barium metatantalate (space group Pmma, #51) by r2SCAN meta-GGA (remark: without LO-TO splitting) => maximum zone-center phonon frequency (no LO-TO splitting) 879 cm⁻¹
Ag2Ba3Nd2O5Te2 (space group Cmc21, #36) by r2SCAN meta-GGA (remark: without LO-TO splitting) => maximum zone-center phonon frequency (no LO-TO splitting) 622 cm⁻¹
Cr2O7Ti2 (space group P-1, #2) by r2SCAN+U (remark: without LO-TO splitting) => maximum zone-center phonon frequency (no LO-TO splitting) 805 cm⁻¹
Ba3O4Zn (space group R-3c, #167) by r2SCAN meta-GGA (remark: without LO-TO splitting) => maximum zone-center phonon frequency (no LO-TO splitting) 579 cm⁻¹
pseudobrookite O5Sc2Ti by r2SCAN meta-GGA (remark: without LO-TO splitting) => maximum zone-center phonon frequency (no LO-TO splitting) 782 cm⁻¹
CeTh7O16 (space group Fmmm) by r2SCAN meta-GGA (remark: without LO-TO splitting) => maximum zone-center phonon frequency (no LO-TO splitting) 593 cm⁻¹
O5SiSnSr (space group C2/c, #15) by HSE06 hybrid DFT (remark: without LO-TO splitting) => maximum zone-center phonon frequency (no LO-TO splitting) 949 cm⁻¹
AgBa2O3TeY (space group P-421m, #113) by r2SCAN meta-GGA (remark: without LO-TO splitting) => maximum zone-center phonon frequency (no LO-TO splitting) 622 cm⁻¹